Calculated properties

DFT (r2SCAN) run on LiAgCl2 [R3m], (11-20) surface, 4.0 Å film (remark: doubtful: it includes the strain energy of another functional's geometry) finished: surface energy = 0.2 J/m2
r²SCAN+D3(BJ) run on (010)-oriented orthorhombic ordered Ge0.5Si0.5O2 surface [Cmmm], thickness t = 15.3 Å finished: surface energy = 1.5 J/m2
PET-OMat-S (machine-learned potential) run on Fe2Co [Fmmm], (010) surface, 9.9 Å film finished: surface energy = 2.4 J/m2
DFT (PBEsol) run on (11-20)-oriented rhombohedral InAlS3 surface [R3c], thickness t = 6.3 Å finished: surface energy = 0.6 J/m2
DFT (PBEsol) run on (110)-oriented orthorhombic ordered Mg0.5Cd0.5Se surface [Pmn2_1], thickness t = 7.6 Å finished: surface energy = 0.7 J/m2
revPBE run on (110)-oriented ZB GaAs surface, thickness t = 22.0 Å (remark: doubtful: it includes the strain energy of another functional's geometry) finished: surface energy = 0.5 J/m2; vs measured: surface energy 0.87 J/m² ((110) face, fracture energy, fracture experiments)
DFT (PBE) run on (111)-oriented cubic Co surface [Fm-3m], thickness t = 14.2 Å finished: surface energy = 2.1 J/m2; vs measured: Co (Fm-3m): mean surface energy 1.95 J/m² (solid at melting point)
DFT (LDA) run on (111)-oriented cubic NiSi2 surface [Fm-3m], thickness t = 6.2 Å finished: surface energy = 1.3 J/m2
MEAM (force field) run on (10-10)-oriented rhombohedral NiMn surface [R-3m], thickness t = 3.5 Å finished: surface energy = 1.6 J/m2
revPBE run on (11-20)-oriented trigonal CuInO2 surface [P3m1], thickness t = 3.4 Å finished: surface energy = 0.5 J/m2
Buckingham (force field) run on rutile TiO2 [P42/mnm], (101) surface, 9.9 Å film finished: surface energy = 1.9 J/m2; vs measured: TiO2 (rutile, P42/mnm): mean surface energy 2.2 J/m² (anhydrous surface)
BLYP run on CuO [P42/mmc], (101) surface, 5.0 Å film (remark: doubtful: it includes the strain energy of another functional's geometry) finished: surface energy = 0.2 J/m2
DFT (r2SCAN) run on (110)-oriented cubic CuSe surface [F-43m], thickness t = 5.7 Å finished: surface energy = 0.6 J/m2
PET-MAD-S 1.6 (machine-learned potential) run on (101)-oriented tetragonal W2B surface [I4/mcm], thickness t = 7.2 Å finished: surface energy = 3.5 J/m2
PET-OMat-S (machine-learned potential) run on (110)-oriented chalcopyrite-type ZnSnSb2 surface, thickness t = 8.9 Å finished: surface energy = 0.4 J/m2
rigid-ion Morse (force field) run on (110)-oriented anatase-type SnO2 surface, thickness t = 5.7 Å finished: surface energy = 2.3 J/m2
ADP (force field) run on (0001)-oriented hcp Ni surface, thickness t = 16.1 Å finished: surface energy = 1.9 J/m2; vs measured: Ni (Fm-3m): mean surface energy 1.9 J/m² (solid-vapour, near melting point)
DFT (PBEsol) run on (0001)-oriented hexagonal Li2MgPb surface [P6_3/mmc], thickness t = 13.0 Å finished: surface energy = 0.3 J/m2
DFT (PBE) run on (010)-oriented orthorhombic TaNbAsP surface [Imm2], thickness t = 5.1 Å (remark: doubtful: it includes the strain energy of another functional's geometry) finished: surface energy = 2.5 J/m2
PET-OMAD-S (machine-learned potential) run on (100)-oriented tetragonal InGaAl2N4 surface [I-4], thickness t = 9.0 Å finished: surface energy = 2.5 J/m2
LAK run on CaC2-I [I4/mmm], (110) surface, 16.2 Å film (remark: doubtful: it includes the strain energy of another functional's geometry) finished: surface energy = 0.5 J/m2
DFT (PBEsol) run on (100)-oriented orthorhombic LiAgF2 surface [Pmn2_1], thickness t = 4.7 Å (remark: doubtful: it includes the strain energy of another functional's geometry) finished: surface energy = 0.5 J/m2
vdW-DF-cx run on (110)-oriented cubic HfSiO4 surface [F-43m], thickness t = 11.6 Å (remark: doubtful: it includes the strain energy of another functional's geometry) finished: surface energy = 1.6 J/m2
CHGNet 0.3.0 (machine-learned potential) run on (100)-oriented monoclinic Ti2BC surface [P2_1/m], thickness t = 13.1 Å finished: surface energy = 1.4 J/m2